Calculated properties

We ran PBEsol on TlInBi₂ (space group P4/mmm, tetragonal) and found that its D(E) averaged from about 0.2 eV below to about 0.2 eV above EF is 0.494 states/eV per atom, its C11 is 57.93 GPa, its C12 is 43.05 GPa, its C13 is 46.77 GPa, its C33 is 33.94 GPa and its C44 is 13.63 GPa. When A15 V₃Sn (+1.5% biaxial (001) strain at constant perpendicular cell length) is calculated with PBE, the D(E) averaged from about 0.2 eV below to about 0.2 eV above EF is 1.495 states/eV per atom, the strain energy is 6.733 meV per atom and the avg. in-plane stress (+ = tension) is 4.871 GPa. When CoNiSi (space group F4̄3m, cubic) is calculated with PBE, the D(E) averaged from about 0.2 eV below to about 0.2 eV above EF is 1.507 states/eV per atom, the average electron speed at the Fermi level is 1.987 10⁵ m/s, the spin polarization near the Fermi level is -63.07 % and the maximum local spin moment is 1.191 μB. We ran PBE on NbZr₂O₆ (space group I4/mmm, tetragonal) ((110) in-plane biaxial strain of +2.4%) and found that its D(E) averaged from about 0.2 eV below to about 0.2 eV above EF is 0.579 states/eV per atom, its strain energy is 20.22 meV per atom and its avg. in-plane stress (+ = tension) is 12.29 GPa. When NiPdSi₂ (space group Pmc2₁, orthorhombic) is calculated with PBE, the D(E) averaged from about 0.2 eV below to about 0.2 eV above EF is 0.290 states/eV per atom. We ran PBE on CrZrHfN₃ (space group I4mm, tetragonal) and found that its D(E) averaged from about 0.2 eV below to about 0.2 eV above EF is 0.352 states/eV per atom, its spin polarization near the Fermi level is 6.21 % and its maximum local spin moment is 2.368 μB. We ran PBEsol on TiRh (space group P6̄m2, hexagonal) and found that its D(E) averaged from about 0.2 eV below to about 0.2 eV above EF is 1.452 states/eV per atom and its average electron speed at the Fermi level is 2.666 10⁵ m/s. When AlB₃N₂P₂ (space group P3m1, trigonal) ((0001) in-plane biaxial strain of -2.4%) is calculated with GFN1-xTB (tight binding), the D(E) averaged from about 0.2 eV below to about 0.2 eV above EF is 0.171 states/eV per atom, the strain energy is 24.96 meV per atom and the avg. in-plane stress (+ = tension) is -16.24 GPa. We ran PBEsol on FeMn₂CSi (space group P4/mmm, tetragonal) and found that its D(E) averaged from about 0.2 eV below to about 0.2 eV above EF is 0.830 states/eV per atom, its spin polarization near the Fermi level is -45.36 % and its maximum local spin moment is 0.954 μB. When Ti₂CN (space group Pmm2, orthorhombic) (+1.6% uniaxial strain parallel to [010]) is calculated with PBEsol, the D(E) averaged from about 0.2 eV below to about 0.2 eV above EF is 0.751 states/eV per atom, the average electron speed at the Fermi level is 2.271 10⁵ m/s, the strain energy is 3.219 meV per atom and the σ_uniaxial (tensile > 0) is 6.200 GPa. We ran PBE on VZn2Ge (space group P4/mmm) (on the lattice of HfZn2Ge) and found that its D(E) averaged from about 0.2 eV below to about 0.2 eV above EF is 0.938 states/eV per atom, its average electron speed at the Fermi level is 3.148 10⁵ m/s, its spin polarization near the Fermi level is 57.90 % and its maximum local spin moment is 1.714 μB. We ran r2SCAN on NbWCo6 (space group P-6m2) (spins alternating (0001) planes) and found that its D(E) averaged from about 0.2 eV below to about 0.2 eV above EF is 0.723 states/eV per atom and its maximum local spin moment is 0.407 μB.